Simulation summary

PET-OMat-S (machine-learned potential) predicts that the CSi₂ (112̄0) surface [P3m1, no. 156] (d_slab = 4.8 Å) has an E_surf of 1.45 J/m2.
PBE gives Ge-site Sb (site 3 of 4) in Ge₂Si [P1̄, no. 2] (site fraction 1/16) (remark: doubtful) a substitution energy E_sub of 0.71 eV.
LAK predicts that the MgHf₂O₅ (010) surface [Cmcm, no. 63] (d_slab = 10.3 Å) has a VBM depth below vacuum of 7.55 eV.
MS2 gives the hexagonal gallium phosphide (112̄0) surface (d_slab = 5.8 Å) an E_vac − E_CBM of 4.53 eV. Experimentally, GaP (cubic, F-43m) has an electron affinity of 4 eV.
PET-MAD-S 1.6 (machine-learned potential) predicts that the Ta₂WN₃ (101̄0) surface [P6̄2m, no. 189] (d_slab = 17.9 Å) has an E_surf of 2.97 J/m2.
PBEsol predicts that the (100) surface of W4Mo [C2/m] (6.4 Å film) has an E_surf of 3.94 J/m2.
optB88-vdW predicts that ordered HfSe₁.₂₅Te₀.₇₅ [Cm, no. 8] (remark: doubtful: it includes the strain energy of another functional's geometry) has a formation energy of -1.25 eV per atom.
PBE+D3(BJ) predicts that Nb-site Sn in NbW₃Te₈ [Pm, no. 6] (site fraction 1/4) has a length of lattice vector a of 6.353 Å, a length of lattice vector b of 3.511 Å, a c-axis length of 13.46 Å, a mean dopant–neighbour distance over the 8 closest atoms of 2.968 Å and a relative change in mean atomic volume of 1.328 %.